Computed values

Task: estimate the PBEsol result for B on Mg's site in MgO in Fm-3m (charge -1, B relaxed off the site).
Answer: on-site spring constant k_min of boron in the most compliant direction 7.1 eV/Å², intermediate principal value of the onsite force-constant tensor Φii of the boron atom 7.1 eV/Å² and maximum principal value of the onsite force-constant tensor Φii of the boron atom 21.6 eV/Å²